Calculated properties

The band of the Si-O stretch of OH bonded to Si (mixed with the motion of the slab's own bonds; 3 modes per cell) at the reacting site after the step Y-O-H* + HfCl4 → Y-O-HfCl3* + HCl (earlier: YCp3 binds at O-H and loses Cp as CpH, then H2O replaces the grafted group's Cp with OH, releasing CpH (twice)) on α-cristobalite SiO2(101) with 4.9 single silanols per nm² (1.6 nm² cell) was studied in DFT-PBEsol (remark: not checked against measurements; another conformer than in r2SCAN+rVV10; one OH had gained or lost an atom beforehand, which the equation doesn't show; the product may have lower forms), where its surface-normal component of the infrared intensity per cell equals 310 km/mol.